Task: estimate the r2SCAN result for P→Ru substitution (P in place of Ru) at the Σ3 (112)[1-10] symmetric tilt GB in CsCl-structure RuAl (segregation site: most compressed Ru, boundary area per solute atom = 0.87 nm²) (remark: not checked against measurements; the host has moments that may be an artifact).
Answer: segregation energy relative to a substitutional site in bulk RuAl (negative = favorable segregation) 0.32 eV